tetragonal ZrO<sub>2</sub> (No. 137), Pb-for-Zr substitution / HSE06 (remark: this charge state isn't settled) / nearest-neighbor Pb-O distance (charge state +2) 2.07 Å / off-center distance of the Pb dopant, charge state +2 0.05 Å / nearest-neighbor Pb-O distance (charge state 0) 2.09 Å / off-center distance of the Pb dopant, charge state 0 0.00 Å / nearest-neighbor Pb-O distance (charge state -2) 2.40 Å / off-center distance of the Pb dopant, charge state -2 0.00 Å